Formula, Symmetry, Theory, Average volume per atom [Å^3/atom]
PbSn5Se6, C2/m, r²SCAN, 27.6